DFT results

Calculations on CdSb2S4 [#12] with r2SCAN+D3(BJ) yield a mean interatomic distance between cadmium and its 2 nearest neighbouring atoms of 2.637 Å.